Computed values

Calculations on ordered Si₀.₃₇₅Ge₀.₆₂₅ [P-43m, no. 215] with rSCAN (remark: doubtful: it includes the strain energy of another functional's geometry) yield a mixing energy relative to Si and Ge in the Fd-3m structure of 19.11 meV per atom. With PBE, we obtain for ordered Si₀.₁₂₅Ge₀.₈₇₅ [P-43m, no. 215] a mixing energy relative to Si and Ge in the Fd-3m structure of 9.818 meV per atom. With r2SCAN, we obtain for zincblende Si₀.₅Ge₀.₅ [F-43m, no. 216] (remark: doubtful) a mixing energy relative to Si and Ge in the Fd-3m structure of 22.53 meV per atom.